First-principles data

Ru(hfac)2(CO)2 adsorbed on Ru(0001) precovered with 13.2 Al per nm², 1.59 nm² cell, hfac: hexafluoroacetylacetonate
functional: rev-vdW-DF2
remark: this method missed its lab check on clean surfaces; the surface itself rearranges; an adsorbed state may be short-lived; the search may have missed a lower arrangement of the layer; the clean surface was searched harder than the layer
change in adsorption energy relative to the clean surface (positive = weaker binding): 0.71 eV

CH2 adsorbed on Rh(111) precovered with 1.9 (MeCp) per nm², 1.57 nm² cell
functional: rev-vdW-DF2
remark: this method missed its lab check on clean surfaces; the clean surface's cell may differ in width
change in adsorption energy relative to the clean surface (positive = weaker binding): 0.10 eV